First-principles data

| Formula | System | Functional | Remark | Maximum depth d_max of Cl below the topmost host atom (negative above it) [Å] | Distance of closest approach between the projectile and any F atom [Å] | Distance of closest approach between the projectile and any Si atom [Å] | Maximum recoil energy of any Si target atom [eV] | Maximum recoil energy of any F target atom [eV] |
|---|---|---|---|---|---|---|---|---|
| F-modified Si(100) (13.5 F nm⁻² added to the bare p(2×2) buckled-dimer reconstruction) | one impact of a neutral 5 eV Cl atom, normal incidence, aim point 0.1 Å from the highest-lying Si, line–atom distances 1.30 Å (F, 0.8 Å above top) and 1.50 Å (F, 0.6 Å above top), 0 K slab | r2SCAN molecular dynamics | one trajectory, not a mean | -1.39 | 2.09 | 1.74 | 1.47 | 1.66 |